DFT results

Within vdW-DF-cx, AgAlSSe in #24 is found to have an average volume per atom of 23 Å³/atom. Within DFT (PBEsol), MnP4Ru in #10 is found to have an average volume per atom of 14 Å³/atom.